Computed values

We ran HSE on a neutral Te vacancy (site 1 of 4) in W2MoSe2Te4 (P3m1) (36-atom cell, from the pure elements) (remark: doubtful: it includes the strain energy of another functional's geometry) and found that its E_form is 2.67 eV.

We ran r²SCAN on a neutral Ga vacancy (site 2 of 3) in Ga3AlNAs3 (Pm) (32-atom cell, from the pure elements) and found that its E_form is 2.72 eV.

We ran r2SCAN+D3(BJ) on a neutral Zr-on-Mo antisite in Zr2WMoC4 (P2/m) (32-atom cell, from the pure elements) and found that its E_form is -1.84 eV.

When neutral copper on the tin site in tetragonal Sr₂Cu₄SnGe₃ (#115) (40-atom cell, from the pure elements) is calculated with HSE (remark: doubtful: it includes the strain energy of another functional's geometry), the E_form is 0.48 eV.

When a neutral cobalt interstitial in monoclinic Y₄Co₄Ga (#12) (27-atom cell, from the pure elements) is calculated with GGA-PBEsol, the E_form is 1.34 eV.

When a neutral Bi vacancy in Cs2LiBi (Cmcm) (32-atom cell, from the pure elements) is calculated with HSE (remark: doubtful: it includes the strain energy of another functional's geometry), the E_form is 2.99 eV.

When a neutral barium interstitial in trigonal BaRuSbO₆ (#149) (27-atom cell, from the pure elements) is calculated with SevenNet-l3i5 (machine-learned potential), the E_form is -2.70 eV.

When a neutral interstitial oxygen atom in monoclinic TaSn₃SSe₇ (#6) (24-atom cell, from the pure elements) is calculated with GGA-PBEsol (remark: doubtful: it includes the strain energy of another functional's geometry), the E_form is -1.24 eV.

We ran HSE on neutral arsenic on the niobium site in tetragonal Nb₄CoAs (#124) (24-atom cell, from the pure elements) (remark: doubtful: it includes the strain energy of another functional's geometry) and found that its E_form is 0.48 eV.

We ran r²SCAN on a neutral interstitial hydrogen atom in tetragonal CdGa₂O₄ (#111) (28-atom cell, from the pure elements) (remark: doubtful) and found that its E_form is 0.33 eV.

When neutral gallium on the aluminum site (next to 4 Al and 8 Cu) in triclinic Cu₇GaAl₄ (#2) (24-atom cell, from the pure elements) is calculated with OFR2 (remark: doubtful: it includes the strain energy of another functional's geometry), the E_form is 0.30 eV.

We ran r²SCAN on a neutral magnesium vacancy defect in orthorhombic SrMg₂WN₄ (#31) (32-atom cell, from the pure elements) and found that its E_form is 6.26 eV.

When a neutral Au-on-Pd antisite in PdAuO2 (P63/mmc) (32-atom cell, from the pure elements) is calculated with GGA-PBEsol, the E_form is 1.57 eV.

When a neutral lanthanum vacancy defect in tetragonal La₂Zn₄SnGe₃ (#115) (30-atom cell, from the pure elements) is calculated with PET-OMat-S (machine-learned potential), the E_form is 2.33 eV.

When a neutral Cd vacancy (next to 4 S) in Cd3S2Te (P3m1) (24-atom cell, from the pure elements) is calculated with r²SCAN (remark: doubtful), the E_form is 3.51 eV.

When a neutral cadmium vacancy defect (site 1 of 3) in rhombohedral ordered Cd₀.₇₅Zn₀.₂₅S (#160) (32-atom cell, from the pure elements) is calculated with MACE-MPA-0 (machine-learned potential), the E_form is 2.86 eV.

When neutral sulfur on the selenium site (site 1 of 3) in orthorhombic ordered InSe₀.₇₅S₀.₂₅ (#44) (32-atom cell, from the pure elements) is calculated with r2SCAN+D3(BJ), the E_form is -0.19 eV.

We ran r2SCAN+D3(BJ) on a neutral gallium vacancy defect (site 4 of 7) in trigonal Ga₇AlTeSe₇ (#156) (48-atom cell, from the pure elements) and found that its E_form is 3.05 eV.

We ran r²SCAN on a neutral Sb-on-Cu antisite in Ni8CuSn2Sb (Cm) (48-atom cell, from the pure elements) and found that its E_form is 1.52 eV.

When a neutral interstitial hydrogen atom in tetragonal Mg₃Sc₄Ru (#123) (32-atom cell, from the pure elements) is calculated with BEEF-vdW (remark: doubtful: it includes the strain energy of another functional's geometry), the E_form is -0.39 eV.

When neutral titanium on the gallium site (site 1 of 2) in hexagonal TiGa₆ (#194) (28-atom cell, Ga-rich) is calculated with SevenNet-0 (machine-learned potential), the E_form is 1.26 eV.

When a neutral yttrium vacancy defect in monoclinic Y₂ScGaN₄ (#12) (32-atom cell, from the pure elements) is calculated with GGA-PBEsol (remark: doubtful), the E_form is 8.02 eV.

We ran rev-vdW-DF2 on neutral arsenic on the aluminum site (site 4 of 6) in trigonal Al₆As₅Sb (#156) (48-atom cell, from the pure elements) (remark: doubtful: it includes the strain energy of another functional's geometry) and found that its E_form is 2.27 eV.

When a neutral germanium vacancy defect (site 5 of 5) in orthorhombic ordered Sn₀.₁Ge₀.₉ (#44) (30-atom cell, Ge-rich) is calculated with HSE (remark: doubtful: it includes the strain energy of another functional's geometry), the E_form is 3.21 eV.